{"formula": "ZnS (zinc sulfide)", "sg": "P42/mnm", "xc": "HSE06", "magnetization M [μ_B/atom]": 0.0}
{"formula": "MgAl2Se4", "sg": "I-4", "xc": "r²SCAN+rVV10", "magnetization M [μ_B/atom]": 0.0}
{"formula": "Y2Sc3Se5", "sg": "R-3m", "xc": "r2SCAN", "magnetization M [μ_B/atom]": 0.0}
{"formula": "Zr2Nb3Co4CuSn5", "sg": "I-4m2", "xc": "r2SCAN", "magnetization M [μ_B/atom]": 0.0}